Calculated properties

| Crystal | Symmetry | Case | Theory | Remark | Result |
|---|---|---|---|---|---|
| amorphous SiO2 (densified) containing one interstitial Li atom | - | charge 0, mean over cells | r2SCAN+rVV10 on r2SCAN geometries | not checked against measurements; the glass is a bond-switching model; charge or spin leaves the guest in some cells | barrier to diffuse 10 Å from its lowest-energy site 0.89 eV |
| bare Mo(110) | - | N atom (in C2H6N; bonded to 2 C, and to 2 Mo of the surface) of the adsorbed product of the step SiMe3(NMe2) → SiMe3* + NMe2*, coverage 0.89 per nm² | PBEsol ΔSCF on r2SCAN+rVV10 geometries | its lab check passed, but had no case like this; the product may have lower forms | N 1s core-electron binding energy (CEBE) from EF on a scale anchored to one measured line 398.64 eV |
| amorphous InGaZnO4 of low density (5.24 g/cm³) | - | In atom (with a share of the trapped electrons; neighbours O at 2.10, 2.14, 2.16 and 2.55 Å; nearest metal Ga at 2.70 Å; 3.01 Å from the defect) at interstitial H (charge -1; as a hydroxyl; nearest metals Zn at 2.4 Å, Zn at 2.4 Å, Ga at 2.7 Å, In at 3.0 Å and Zn at 3.4 Å) | DFT (r2SCAN) | not checked against measurements; a learned potential made the glass; metals trap two of the electrons, and in HSE06 such forms are almost never as stable as charge +1; includes a lasting rearrangement of the glass; without the cell's charged background, about 0.2 eV higher per unit of positive charge; with the core hole its sign may differ | In 1s binding energy shift in the initial-state approximation, relative to the In mean in the pristine film -0.35 eV; initial-state contribution to the In 1s binding energy shift, referenced to the same atom with no defect present 0.00 eV |
| copper dialuminide (CuAl2) | I4/mcm | Pd substitutional on Al | DFT (PBEsol) | not checked against measurements | relative formation energy of Pd (most stable site = 0) under extreme Cu-rich conditions, at which a native defect forms at no energy cost 0.04 eV; relative formation energy of Pd (most stable site = 0) under extreme Al-rich conditions, at which a native defect forms at no energy cost 1.37 eV; ΔEf relative to the most stable Pd site (midpoint chemical potentials) 0.71 eV |